solid In(tBu)3, molecular crystal, SG P21/c, 4 f.u./primitive cell
functional: rev-vdW-DF2
lowest optical phonon wavenumber at Γ: 28 cm-1

the reaction H2O* + Cl* → HCl* + OH* on Mo(110) precovered with 5.3 Cl per nm², 1.12 nm² cell
functional: RPBE//rev-vdW-DF2
remark: an adsorbed state may be short-lived; the saddle has no imaginary mode on a rigid slab; the layer rearranges into a higher form than its reference, and a lower one may exist
reverse activation barrier from the separately adsorbed products: 0.11 eV

hydroxylated β-Ga2O3(010) with a terminal-OH coverage of 5.8 per nm² and a bridging-OH coverage of 5.8 per nm², reaction O-SnMe(NMe2)2* + H2O → O-SnMe(NMe2)(OH)* + HNMe2 (co-reactant's ligand exchange; following O-H* + SnMe(NMe2)3 → O-SnMe(NMe2)2* + HNMe2; the grafted Sn is bonded to one O and one OH of the surface), slab model with a 1.37 nm² lateral cell
functional: transition-state theory on rev-vdW-DF2//r2SCAN+rVV10
remark: r2SCAN+rVV10 missed its lab check on barriers; a higher saddle may lie on the way; the barrier may be largely the molecule's release from another site
log10 of the rate constant of crossing the barrier in s⁻¹ (from the adsorbed state, 300 °C): 7.1
log10 of the rate constant of crossing the barrier in s⁻¹ (from the adsorbed state, 400 °C): 7.9

clean Cu(110) surface, band of the antisymmetric N-C stretch of CH3 bonded to N (mixed with the rock of CH3 bonded to N; one mode per cell) at the reacting site after the step SiMe3(NMe2) → SiMe3* + NMe2*, computational cell 1.1 nm² in area
functional: rev-vdW-DF2
remark: such values missed their lab check in r2SCAN+rVV10; the product may have lower forms
harmonic wavenumber: 1119 cm-1

amorphous Ta2O5 with 4.7 OH per nm², surface Ta atom (bonded to 6 O; 3.8 Å below the adsorbate-free surface's top heavy atom) beside intact adsorbed HfCl4, coverage 0.79 per nm²
functional: r2SCAN ΔSCF on r2SCAN+rVV10 geometries
remark: its lab check passed, but had no case like this; one small patch, and a learned potential made the glass; the surface is metastable, as it has a lower form; its calibration, in a metal, may not carry over; less sure for a transition metal in a compound
core-level Ta 4f7/2 binding energy (from the vacuum level of the adsorbate-free surface, calibrated to one measured line): 30.98 eV

β-Si3N4(0001) with 6.0 NH and 6.0 Si-H per nm², etch step (*N)2(*NH)SiH + HF(g) → (*N)2(*NH)SiF + H2(g) (HF replacing H), simulation box with 1.50 nm² in-plane area
functional: r2SCAN+rVV10
zero-point correction to the activation barrier (from the adsorbed state): -0.08 eV
zero-point correction to the transition-state energy (relative to the separated reactants): 0.00 eV
zero-point correction to the adsorption energy before reaction: 0.08 eV
zero-point correction to the reaction energy (from the separated reactants to the separated products): -0.14 eV

amorphous In-Ga oxide (In:Ga = 1:2), O atom (bonded to 3 Ga; 3.56 Å from the defect) at interstitial H (charge -1; as H on metal; nearest metals Ga at 1.5 Å, Ga at 2.8 Å, Ga at 3.0 Å, Ga at 3.3 Å and In at 3.4 Å)
functional: r²SCAN
remark: such values missed their lab check; a learned potential made the glass; usually not the lowest form at this charge
quadrupole coupling C_Q of ¹⁷O: 5.97 MHz
field-gradient asymmetry η: 0.40

HfO2 on Al2O3 (both amorphous), O vacancy (charge +2; 0.5 Å into the amorphous HfO2 from the interface; nearest its centre are O at 1.3 Å, Hf at 1.7 Å and O at 1.9 Å) in a stack
functional: PBEsol on HSE06 geometries
remark: atoms' shifts narrowly missed their lab check; one small model of the interface; includes a wider rearrangement of the stack; atoms move off their sites
initial-state Al 2p binding-energy shift caused by the defect (one atom 2.7 Å from the defect's centre): 0.17 eV
initial-state O 1s binding-energy shift caused by the defect (one atom 2.8 Å from the defect's centre, the lower in value of 2 sorts there): -0.69 eV
initial-state O 1s binding-energy shift caused by the defect (one atom 2.8 Å from the defect's centre, the higher in value of 2 sorts there): 0.41 eV
initial-state O 1s binding-energy shift caused by the defect (one atom 2.9 Å from the defect's centre): 0.06 eV
initial-state O 1s binding-energy shift caused by the defect (one atom 3.0 Å from the defect's centre): 0.26 eV
initial-state Hf 4f binding-energy shift caused by the defect (one atom 3.0 Å from the defect's centre): 0.08 eV

bare Ru(0001), loss peak (mostly the symmetric C-H stretch of CH3 bonded to C) in the infrared difference spectrum (after less before, reacting groups only, field normal to the surface, 20 cm-1 line width) of the step Et* + H* → C2H6 (earlier: C2H6 dissociates at a bond to H), 1.0 nm² cell
functional: r2SCAN+rVV10
remark: not checked against measurements; the product may have lower forms
infrared intensity lost (per cell, as that of one line of the same height): 15 km/mol

a-InGaZnO (In:Ga:Zn = 1:4:1), Zn atom (bonded to 4 O; 3.74 Å from the defect) at an O vacancy (charge 0; the missing O was bonded to 1 Ga and 2 Zn; nearest metals Zn at 1.5 Å, Ga at 1.7 Å, Zn at 1.9 Å, Ga at 3.2 Å and In at 3.6 Å)
functional: LAK on r2SCAN geometries
remark: such values missed their lab check; a learned potential made the glass; includes a lasting rearrangement of the glass; the sign means little, as η is near 1
quadrupole coupling C_Q of ⁶⁷Zn: -27.5 MHz

orthorhombic Ni2Si in Pnma, tungsten diffusion by exchange with a vacancy, Ni sublattice, paired with V_Ni, lattice parameters b < a < c
functional: RPBE on r2SCAN geometries
remark: the same calculation in r2SCAN missed its lab check
activation energy of diffusion at a fixed vacancy concentration: 1.50 eV

α-cristobalite SiO2(101) with 4.9 single silanols per nm², etch step H(g) → H (on the site's own Si), with the surface's Si-C parted (the first reaction of H• near the Si-O back bond of (*CH2)2(*O)SiF; CH2 in place of two of the site's O neighbours), 1.63 nm² cell
functional: r2SCAN+rVV10
highest occupied level of the slab (before the step, relative to vacuum): -7.67 eV
lowest unoccupied level of the slab (before the step, relative to vacuum): -1.38 eV
change in the cell's outward dipole (at the transition state, from the surface before the step): -0.07 e Å

hexagonal La2O3 in P-3m1, Ni on La's site, net spin 2 μB at charge -1 and 1 μB at charge -2, in a metastable form at charge -2
functional: DD-r2SCAN
remark: it has rearranged away from the named sites; one vibration describes it poorly; such values missed their lab check
Huang Rhys factor (charge -1, from the geometry of charge -2): 44
effective phonon energy (charge -1, along the -1/-2 configuration coordinate): 31 meV
Huang Rhys factor (charge -2, from the geometry of charge -1): 79
effective phonon energy (charge -2, along the -1/-2 configuration coordinate): 18 meV

reaction Ni(dmap)2* → Ni(CH3N(CH3)CH2C(CH3)O)(dmap)* + H* on Ni/Si-terminated NiSi(111) precovered with 2.6 Si per nm², 1.54 nm² cell, dmap: 1-dimethylamino-2-propoxide
functional: RPBE//rev-vdW-DF2
remark: the barrier may be too high, as the path starts above the reactants' lowest state; the clean surface was searched harder than the layer; it binds differently on the clean surface
energy of the transition state less that on the clean surface, both relative to the gas: 1.36 eV

C-type Y2O3, silicon dopant on an yttrium site, Y site with 6 O ligands, mean bond length 2.28 Å, net spin moment 0 μB when the charge is -1 and 1 μB when it is -2, metastable geometry at charge -1
functional: HISS
remark: it has rearranged away from the named sites; such barriers missed their lab check, and real ones can be far lower
classical capture barrier from the configuration-coordinate curves (electron capture at charge -1): 0.01 eV
Marcus capture barrier (electron capture at charge -1): 0.01 eV

a-GaZnO (Ga:Zn = 1:1), Zn atom (bonded to 4 O at 1.92 to 2.02 Å) (the higher in coupling of 2 such), defect-free quenched configuration #4
functional: r2SCAN with semicore states
remark: such values missed their lab check; a learned potential made the glass; the sign means little, as η is near 1
quadrupole coupling C_Q of ⁶⁷Zn: 15.1 MHz